formula	space group	case	theory	remark	result	observed
SrGe2VO6	C2/c	-	r2SCAN+U	-	ΔEf -2.3 eV atom⁻¹	-
Bi2TeSe6	C2/m, monoclinic	-	r2SCAN+rVV10	-	computed band gap Eg 0.7 eV	-
Sr9La6Al6Tc4O35	Immm, orthorhombic	-	hybrid DFT (HSE06)	-	computed band gap Eg 3.2 eV	-
AuRe3Se4	P-1, triclinic	(011) facet	r2SCAN+rVV10	-	surface energy 0.5 J m-2	-
Ge3As6S	C2/m	-	r2SCAN+rVV10	-	ΔEf -0.1 eV atom⁻¹	-
CuCF6	C2/m	-	r2SCAN+rVV10	-	cell volume per atom 13 Å^3/atom	-
CaMgO2	P4/nmm	-	DFT (r2SCAN)	-	net spin moment 0.0 μB per atom	-
potassium dihydrogen phosphate (KH2PO4)	Fdd2, orthorhombic	-	DFT (r2SCAN)	-	ρ_calc 2.33 g/cm^3; formation energy with respect to competing phases -23 meV per atom; cohesive energy (E_coh) 4.50 eV atom⁻¹	KH2PO4 (tetragonal, I-42d): density = 2.338 g/cm³ (single crystal)
Pu5AgHg2	I4/mmm	-	DFT (r2SCAN)	-	ΔEf -0.2 eV atom⁻¹	-
Ca2Y2O5	Pnma, orthorhombic	-	DFT (r2SCAN)	-	cell volume per atom 14 Å^3/atom	-
Li6Ta4Mn5H30	I-4, tetragonal	(211) facet, non-spin-polarized	DFT (r2SCAN)	-	surface energy 0.9 J m-2	-
BaPd4Sn12	Im-3, cubic	-	DFT (r2SCAN)	-	ρ_calc 7.67 g/cm^3; formation energy with respect to competing phases 30 meV per atom; cohesive energy (E_coh) 3.73 eV atom⁻¹; N(EF) 0.42 per eV per atom	-
ScMoO4F	Pnma, orthorhombic	-	G₀W₀@r2SCAN, before the exciton	-	computed G₀W₀ quasiparticle gap (excitonic effects neglected) 6.64 eV	-
Sn3SbAs	R-3m, rhombohedral	-	r2SCAN+rVV10	-	cell volume per atom 27 Å^3/atom	-
LiScMg2Cr4Si4	P4/nmm, tetragonal	-	DFT (r2SCAN)	-	maximum local magnetic moment 2.82 Bohr magnetons; net magnetization 0.00 T; abs(P(EF)) 0.00 %; min(E_non-FM) − EFM -207 meV per magnetic atom	-
BaCaS2	Fd-3m, cubic	-	DFT (r2SCAN)	-	ΔEf -2.4 eV atom⁻¹	-
Sc4Mg3Ag3	P4mm, tetragonal	-	DFT (r2SCAN)	-	cell volume per atom 21 Å^3/atom	-
CaLaMnC2	Pnma, orthorhombic	-	DFT (r2SCAN)	-	ρ_calc 4.92 g/cm^3; formation energy with respect to competing phases 109 meV per atom; cohesive energy (E_coh) 5.04 eV atom⁻¹; N(EF) 0.30 per eV per atom	-
NbMoSn2	Pmma, orthorhombic	-	DFT (r2SCAN)	-	ρ_calc 6.95 g/cm^3; formation energy with respect to competing phases 63 meV per atom; cohesive energy (E_coh) 4.68 eV atom⁻¹; N(EF) 0.39 per eV per atom	-
half-Heusler TiIrSb	F-43m	-	DFT (r2SCAN)	-	ρ_calc 10.39 g/cm^3; formation energy with respect to competing phases -228 meV per atom; cohesive energy (E_coh) 5.70 eV atom⁻¹	-
Rb2AgO(NO3)	Pmm2, orthorhombic	-	DFT (r2SCAN)	-	ρ_calc 3.86 g/cm^3; formation energy with respect to competing phases 74 meV per atom; cohesive energy (E_coh) 3.45 eV atom⁻¹	-
Mg11Mn7Fe2GaRhTiGe7O40	R3m, rhombohedral	-	r2SCAN+U	the magnetic order is undecided	maximum local magnetic moment 4.19 Bohr magnetons; net magnetization 0.24 T; min(E_non-FM) − EFM -144.6 meV per magnetic atom	-
BaYCuFeO5	P4mm, tetragonal	-	DFT (r2SCAN)	-	cell volume per atom 13 Å^3/atom	-
HfNbFe3Al	R3m	-	DFT (PBEsol)	-	compression modulus 192 GPa	-
Ge2TaSe4	P3m1, trigonal	-	r2SCAN+rVV10	-	ΔEf -0.5 eV atom⁻¹	-
BiPaS4	Pmc21, orthorhombic	-	r2SCAN+rVV10	-	ρ_calc 7.23 g/cm^3; formation energy with respect to competing phases 27 meV per atom; cohesive energy (E_coh) 4.78 eV atom⁻¹	-
Mn3CoAl10	P63/mmc, hexagonal	-	DFT (r2SCAN)	-	ΔEf -0.3 eV atom⁻¹	-
MgFe4Al2Si	P4/mmm, tetragonal	-	DFT (r2SCAN)	-	maximum local magnetic moment 2.53 Bohr magnetons; net magnetization 0.00 T; abs(P(EF)) 0.00 %; min(E_non-FM) − EFM -112 meV per magnetic atom	-
Ni3VO5	P-1, triclinic	-	r2SCAN+U	-	maximum local magnetic moment 1.69 Bohr magnetons; net magnetization 0.00 T; min(E_non-FM) − EFM -51 meV per magnetic atom	-
Ba2LuO3(O2)	P4/mmm, tetragonal	-	DFT (r2SCAN)	-	cell volume per atom 19 Å^3/atom	-
manganese arsenide (MnAs)	P63/mmc, hexagonal	double counting: fixed, kelvin: 600	r2SCAN+DMFT at 600 K with a fixed double counting, paramagnetic	-	DMFT-calculated electronic gap of the paramagnet 0.0 eV; max. long-lived local moment mz (DMFT, PM phase) 3.47 Bohr magnetons; highest DMFT-calculated instantaneous local moment along the quantization axis 3.66 Bohr magnetons	-
scandium oxide (Sc2O3)	R-3c, rhombohedral	-	hybrid DFT (HSE06)	-	net spin moment 0.0 μB per atom	-